Mn3Fe3Co2 (P-4m2) was studied in MACE-MPA-0 (machine-learned potential), where its elastic constant C44 equals 144.8 GPa and its Poisson's ratio (Hill average) equals 0.259.
Nb2WCN2 (P3m1) was studied in PET-OMAD-S (machine-learned potential), where its elastic constant C44 equals 199.7 GPa, its Poisson's ratio (Hill average) equals 0.238, its longitudinal speed of sound in a polycrystal equals 7.419 km/s, its transverse speed of sound in a polycrystal equals 4.352 km/s and its elastic Debye temperature equals 654.1 K.